Simulation summary

## monoclinic InBiO4 in P2/c, (001)-plane biaxial strain: +3%
LDA results
atomic volume: 13.3 Å^3/atom

## In3AlN2Sb2 in Pmm2
GGA-PBEsol results
atomic volume: 22.0 Å^3/atom

## tetragonal PbSiO4 in P-421m
r²SCAN results
atomic volume: 10.6 Å^3/atom

## monoclinic Zn6S3Te2Se in C2
Stillinger-Weber (force field) results
atomic volume: 23.3 Å^3/atom